Simulation summary

formula  system  theory  remark  result
Si–N bond-breaking reaction of Si(NH₂)(OH)₂-NH₂ (a cluster representing silicon nitride) with HF and HCl in water  3 explicit H2O added, c(etchant) = 1 mol/L, etchant parts already associated, a second alternative to the lowest path, associative  r²SCAN-D4/SMD//B3LYP-D4  this method missed its lab check; ωB97M-V's Si-N barriers are far below those from measured etch rates  free energy of activation ΔG_act (25 °C, max. rise from reactants or any prior minimum) 46.8 kJ mol⁻¹
hydroxylated anatase TiO₂(001) at a terminal OH coverage of 4.7 nm⁻²  surface O atom (bonded to Ti, and to Si of the adsorbate; accepting an H bond from O; 0.1 Å above the adsorbate-free surface's top heavy atom) beside the adsorbed product of the step O-H* + SiH3(NiPr2) → O-SiH3* + HNiPr2, at a coverage of 0.78/nm²  r²SCAN ΔSCF on r²SCAN+rVV10 geometries  its lab check passed, but had no case like this; the real surface's full reconstruction is left out; the product may have lower forms  binding energy Eb of the oxygen 1s level with respect to the vacuum level of the surface without adsorbates (calibrated to one measured line) 536.63 eV; O 1s CLS relative to the substrate component 0.98 eV; initial-state term of ΔEB(O 1s) relative to the substrate line -0.01 eV; ΔBE_final(O 1s) vs. substrate peak 0.99 eV
gaseous GeHMe3  name: trimethylgermane  binary-encounter-Bethe (BEB) theory on G0W0 levels//ωB97X-D3(BJ)  not checked against measurements  electron ionization (EI) cross-section peak energy 67 eV
orthorhombic Hf₀.₅Zr₀.₅O₂ film between (001)-oriented tungsten electrodes, with 6.0 extra oxygen atoms per square nanometer  O atom (bonded to 1 W at 2.00 Å and 2 Zr at 2.09 to 2.12 Å; 3.4 Å from the defect's centre; 2.1 Å into the orthorhombic Hf0.5Zr0.5O2 from the electrode's outer plane that the polarization points towards) at C on O's site (in the electrode's outer plane that the polarization points towards) in a stack  r²SCAN ΔSCF  atoms' shifts narrowly missed their lab check; one small model of the interface; the stack has a lower, rebuilt form; atoms move off their sites; the oxide's binding energies are probably too high  Fermi-level-referenced O 1s binding energy (calibrated with one measured line) 530.75 eV
homoepitaxial Ti adatom on Ti(0001) under 1.5% biaxial tensile strain  -  PBEsol  -  d_min(adatom–Ti) at the saddle point of the lowest-energy hopping path 2.51 angstrom; zTS − z_top(clean) for the lowest-barrier hop 1.85 angstrom; adatom local spin magnetic moment, magnitude, by Hirshfeld analysis at the saddle of the minimum-barrier hop 1.09 Bohr magnetons
OZn  Sn_{Zn}-Si_{Zn}, charge +2, Cs symmetry, local vibrational mode: the 3rd highest of 6  r2SCAN  its lab check passed, but had no case like this  harmonic frequency ω 816 1/cm; wavenumber ν̃ in the harmonic approximation (Si-30 replacing Si-28 on the defect's Si site) 805 1/cm
2H-MoTe₂:Sb (P63/mmc, [Sb] = 2.6×10²⁰ cm⁻³, 1% of Te sites)  periodically doped bulk layered solid, neutral dopants, cell held at the pristine r2SCAN+rVV10 size and shape, no spin-orbit interaction  r²SCAN on r²SCAN+rVV10 geometries  not checked against measurements  separation of the K conduction valley above the conduction band edge in the pristine host 0.138 eV; change on doping in the energy of the conduction valley at K relative to the band edge -0.001 eV; depth of the K valence valley below the VBM, undoped host 0.071 eV; doping-induced change in the energy separation between the valence band maximum and the valence valley at K 0.000 eV
Si  S_{Si}-Al_{Si}, charge-state-specific ground-state geometry  r2SCAN  -  E(+/0) - E_VBM 0.57 eV; pressure dependence of the (+1/0) level above EV, d(ET − EV)/dP 4 meV/GPa; pressure coefficient of EC − ε(+1/0) -22 meV/GPa